Calculated properties

We ran ωB97X-D3(BJ) on the gas-phase abstraction Cu(iPr-amd) + Cl → Cu(CH3CH(CH3)NC(CH3)NC(CH3)CH3) + HCl (iPr-amd: N,N'-diisopropylacetamidinate) and found that its partial atomic charge (Hirshfeld) on Cu in product 1 is 0.34 e, its r_Cl–H (new bond in product 2) is 1.28 Å, its Cl–H Mayer bond order in the second product (new bond) is 0.99 and its partial atomic charge of chlorine in the second product (Hirshfeld method) is -0.13 e.